Simulation summary

r2SCAN gives cubic BeSe2 (No. 205) (pressurized to 2 GPa) an enthalpy relative to the Pnnm structure of -28.55 meV/atom.